DFT results

With PET-OMat-S (machine-learned potential), we obtain for Ga3InAl2N6 (P31m) (remark: without LO-TO splitting) a top zone-centre optical mode of 722 cm^-1.